Within r²SCAN, YSc3Zr2 [Cmcm] is found to have an E_form of 0.07 eV/atom.
Within r²SCAN, Ca2HfTiO6 [P21/c, No. 14] is found to have an E_form of -3.54 eV/atom.
Within r2SCAN+rVV10, Na2BaZnSb2 [Pmc21, No. 26] is found to have an E_form of -0.71 eV/atom.
Within r2SCAN+U, Ag7NiF12 [R-3] is found to have an E_form of -1.33 eV/atom.
AgAu2Zn4 [P21/m] was studied in r²SCAN, where its E_form equals -0.10 eV/atom.
SrLaIn [Pnma, No. 62] was studied in r²SCAN, where its E_form equals -0.50 eV/atom.
Within r²SCAN, Ti2NiB2 [Cmmm, No. 65] is found to have an E_form of -0.81 eV/atom.
Within r2SCAN+rVV10, Ba3Pt4Sb4 [Immm, No. 71] is found to have an E_form of -0.95 eV/atom.